Task: estimate the r2SCAN+rVV10//rev-vdW-DF2 result for the reaction Rh(CH2CHCHCH2)(Cp)* + O* → Rh(CH2CHCCH2)(Cp)* + OH* on Rh(211) precovered with 7.9 O per nm² (1.78 nm² cell) (remark: the same calculation in rev-vdW-DF2 missed its lab check on clean surfaces' barriers; the layer rearranges into a higher form than its reference, and a lower one may exist; the barrier may be too high, as the path starts above the reactants' lowest state; the slab's lower magnetic state isn't used).
Answer: activation barrier from the separately adsorbed reactants 1.59 eV

Task: estimate the r2SCAN+rVV10//rev-vdW-DF2 result for the reaction Ru(C6H6)(chd)* + O* → Ru(chd)* + cyclo[CH(O)CHCHCHCHCH]* on Ru(10-11) (chd: 1,3-cyclohexadiene) (remark: the same calculation in rev-vdW-DF2 missed its lab check; only an estimate, as no saddle converged).
Answer: activation barrier from the separately adsorbed reactants 1.03 eV